Simulation summary

At the r2SCAN ΔSCF on HSE06 geometries level, an N atom (bonded to 3 Si at 1.69 to 1.75 Å; 2.9 Å from the defect's centre; 3.6 Å into the amorphous Si2N2O from the interface) at an N vacancy (charge +1; 4.6 Å into the amorphous Si2N2O from the interface) in a stack of Si2N2O on Si(001) (remark: atoms' shifts narrowly missed their lab check; one small model of the interface) shows a N 1s core-level shift (CLS) referenced to the same atom in the defect-free cell of 0.94 eV.